Calculated properties

crystal  theory  remark  activation energy from the adsorbed reactant [eV]
CH<sub>3</sub>CH<sub>2</sub>CH<sub>2</sub>C(a) → CH<sub>3</sub>CH<sub>2</sub>CHC(a) + H(a) on the Ru(0001) facet  optB88-vdW//rev-vdW-DF2  the same calculation in rev-vdW-DF2 missed its lab check  0.42